Simulation summary

monoclinic TaKS3 (No. 4) by r2SCAN+rVV10 => density 4.24 g/cc
tetragonal strontium stannate by r²SCAN => magnetic moment 0.0 Bohr magnetons per atom
monoclinic Nb9Se (No. 11) by r2SCAN+rVV10 => density 8.53 g/cc, ΔE vs. competing phases 22 meV per atom, E_coh 6.53 eV atom⁻¹, electronic DOS g(E_F) 0.88 per eV per atom
tetragonal Tc2NiO6 (No. 136) by r2SCAN+U => density 6.14 g/cc, ΔE vs. competing phases -3 meV per atom, electronic DOS g(E_F) 0.11 per eV per atom
orthorhombic MnUC2 (No. 62) by GGA-PBE => magnetic moment 0.3 Bohr magnetons per atom
cubic Ca3SbP (No. 221) by r2SCAN+rVV10 => ΔH_f -1.2 eV atom⁻¹
TiLiSi2O6 pyroxene by r2SCAN+U => density 3.21 g/cc, ΔE vs. competing phases -10 meV per atom
rhombohedral VCdTlO4 (No. 146) by r²SCAN => density 5.35 g/cc, E_coh 4.59 eV atom⁻¹
C40 tantalum disilicide (No. 180) by r²SCAN => density 9.11 g/cc, ΔE vs. competing phases -104 meV per atom, E_coh 6.22 eV atom⁻¹, electronic DOS g(E_F) 0.31 per eV per atom [expt.: density 9.14 g/cm³ (hexagonal, theoretical density)]
monoclinic Ag3TlTe2 (No. 12) by r2SCAN+rVV10 => magnetic moment 0.0 Bohr magnetons per atom
monoclinic Ti2CrTe4 (No. 12) by GGA-PBE => ΔH_f -0.5 eV atom⁻¹
K2NiBrCl4 (P4/mmm) by r2SCAN+U+rVV10 => cell volume per atom 28 Å³ per atom
LiMo3C2O2 (P63/mmc) by r²SCAN => cell volume per atom 10 Å³ per atom
BaRuRhSb2 (P4/nmm) by r²SCAN => magnetic moment 0.1 Bohr magnetons per atom
LiNb2O4 (Pnnm) by r²SCAN => magnetic moment 0.0 Bohr magnetons per atom
monoclinic cesium germanium chloride (CsGeCl3) (No. 11) by HSEsol => magnetic moment 0.0 Bohr magnetons per atom